Computed values

1. orthorhombic SrCd2O3 in No. 71: MACE-MPA-0 (machine-learned potential) isotropic shear modulus μ (Hill approximation) 35.39 GPa, VRH-averaged elastic modulus E 93.57 GPa, Poisson's ratio (Voigt–Reuss–Hill average) 0.322, isotropic aggregate VP 4.572 km s⁻¹, transverse acoustic velocity vT in polycrystalline form 2.343 km s⁻¹, Debye temperature from elastic constants 313.6 K
2. orthorhombic TiVTa2O8 in No. 44: MACE-MPA-0 (machine-learned potential) isotropic shear modulus μ (Hill approximation) 74.30 GPa, VRH-averaged elastic modulus E 196.1 GPa, highest zone-center phonon frequency of the computed cell 787.6 cm^-1, TiTaO4–VTaO4 mixing energy (I41md endmembers as reference) -39.84 meV/atom, Poisson's ratio (Voigt–Reuss–Hill average) 0.319, isotropic aggregate VP 6.333 km s⁻¹
3. monoclinic In2Ga2S3Se in No. 8: SevenNet-0+D3(BJ) (machine-learned potential) isotropic shear modulus μ (Hill approximation) 13.63 GPa, VRH-averaged elastic modulus E 35.86 GPa, Poisson's ratio (Voigt–Reuss–Hill average) 0.315
4. orthorhombic TaPSe in No. 71: SevenNet-0 (machine-learned potential) isotropic shear modulus μ (Hill approximation) 40.07 GPa, VRH-averaged elastic modulus E 109.2 GPa, Poisson's ratio (Voigt–Reuss–Hill average) 0.363, isotropic aggregate VP 4.556 km s⁻¹, transverse acoustic velocity vT in polycrystalline form 2.114 km s⁻¹, Debye temperature from elastic constants 270.7 K
5. Cd4Hg2SSe5 in P3m1: Stillinger-Weber (force field) isotropic shear modulus μ (Hill approximation) 27.75 GPa, VRH-averaged elastic modulus E 71.15 GPa, elastic tensor component C11 93.52 GPa, elastic tensor component C12 36.31 GPa, elastic tensor component C13 33.04 GPa, elastic tensor component C33 98.18 GPa
6. orthorhombic CdVAlO4 in No. 74: CHGNet 0.3.0 (machine-learned potential) isotropic shear modulus μ (Hill approximation) 36.32 GPa, VRH-averaged elastic modulus E 100.2 GPa, highest zone-center phonon frequency of the computed cell 649.8 cm^-1, Poisson's ratio (Voigt–Reuss–Hill average) 0.380, isotropic aggregate VP 6.015 km s⁻¹, transverse acoustic velocity vT in polycrystalline form 2.646 km s⁻¹
7. P2Se in P21/m: LDA isotropic shear modulus μ (Hill approximation) 28.89 GPa, VRH-averaged elastic modulus E 69.02 GPa, Poisson's ratio (Voigt–Reuss–Hill average) 0.195
8. Cd3Hg2S4Te in R3m: Stillinger-Weber (force field) isotropic shear modulus μ (Hill approximation) 28.26 GPa, VRH-averaged elastic modulus E 73.08 GPa, elastic tensor component C11 97.67 GPa, elastic tensor component C12 38.00 GPa, elastic tensor component C13 38.12 GPa, elastic tensor component C33 105.8 GPa
9. SrInAlSe4 in P4/nbm: PET-MAD-S 1.6 (machine-learned potential) isotropic shear modulus μ (Hill approximation) 17.83 GPa, VRH-averaged elastic modulus E 45.08 GPa, elastic tensor component C11 49.61 GPa, elastic tensor component C12 20.62 GPa, elastic tensor component C13 16.25 GPa, elastic tensor component C33 86.72 GPa
10. MgNi2Ga in P4/mmm: SevenNet-l3i5 (machine-learned potential) isotropic shear modulus μ (Hill approximation) 38.62 GPa, VRH-averaged elastic modulus E 103.8 GPa, elastic tensor component C11 144.6 GPa, elastic tensor component C12 108.6 GPa, elastic tensor component C13 95.80 GPa, elastic tensor component C33 118.3 GPa
11. rhombohedral MgZn4S4Se in No. 160: PET-OMAD-S (machine-learned potential) isotropic shear modulus μ (Hill approximation) 27.88 GPa, VRH-averaged elastic modulus E 73.57 GPa, elastic tensor component C11 108.3 GPa, elastic tensor component C12 51.95 GPa, elastic tensor component C13 40.36 GPa, elastic tensor component C33 129.6 GPa
12. trigonal Cd2HgZnSe4 in No. 156: PBEsol isotropic shear modulus μ (Hill approximation) 16.56 GPa, VRH-averaged elastic modulus E 45.05 GPa, elastic tensor component C11 74.57 GPa, elastic tensor component C12 43.71 GPa, elastic tensor component C13 38.51 GPa, elastic tensor component C33 92.34 GPa
13. tetragonal BaGa3Mg in No. 107: PET-OMAD-S (machine-learned potential) isotropic shear modulus μ (Hill approximation) 9.70 GPa, VRH-averaged elastic modulus E 26.98 GPa, elastic tensor component C11 63.41 GPa, elastic tensor component C12 20.86 GPa, elastic tensor component C13 33.37 GPa, elastic tensor component C33 70.29 GPa
14. cubic Rh4Sn7Pb in No. 215: MACE-MPA-0 (machine-learned potential) isotropic shear modulus μ (Hill approximation) 24.68 GPa, VRH-averaged elastic modulus E 67.14 GPa, highest zone-center phonon frequency of the computed cell 159.0 cm^-1, RhSn2–RhPb2 mixing energy (Fm-3m endmembers as reference) 8.421 meV/atom, Poisson's ratio (Voigt–Reuss–Hill average) 0.360, isotropic aggregate VP 3.529 km s⁻¹
15. trigonal Ba3Au2Cd2As4 in No. 164: MACE-MPA-0 (machine-learned potential) isotropic shear modulus μ (Hill approximation) 28.06 GPa, VRH-averaged elastic modulus E 71.13 GPa, elastic tensor component C11 101.6 GPa, elastic tensor component C12 34.96 GPa, elastic tensor component C13 30.50 GPa, elastic tensor component C33 71.49 GPa
16. tetragonal TiPdCu in No. 107: PET-MAD-S 1.6 (machine-learned potential) isotropic shear modulus μ (Hill approximation) 43.26 GPa, VRH-averaged elastic modulus E 118.0 GPa, elastic tensor component C11 158.5 GPa, elastic tensor component C12 145.7 GPa, elastic tensor component C13 112.0 GPa, elastic tensor component C33 247.8 GPa